Calculations on the neutral point defect Ge(S) (5-fold site) in Ge6S3SeTe2 (space group P1, #1) (supercell of 24 atoms) with PBEsol yield a mean radial displacement of the defect's first coordination shell (positive outward) of -0.053 Å and a maximum displacement of a host atom from its unrelaxed position of 0.584 Å.
Calculations on Pd3Te3Se (space group Cm, #8) with PBEsol yield an incompressibility of 86 GPa.